Computed values

With r2SCAN+rVV10, we obtain for a gain peak (mostly the O-H stretch of hydrogen-bonded OH bonded to Si) in the infrared difference spectrum (after less before, reacting groups only, field normal to the surface, 20 cm-1 line width) of the step O-H* + O-MoOCl3* → (O)2MoOCl2* + HCl (earlier: MoOCl4 binds at O-H and loses Cl as HCl) on a-SiO$_2$ terminated by OH at an areal density of 4.1 nm⁻² (1.5 nm² cell) (remark: such values missed their lab check in r2SCAN+rVV10; one small patch, and a learned potential made the glass; the product may have lower forms) a harmonic wavenumber of 3543 cm-1.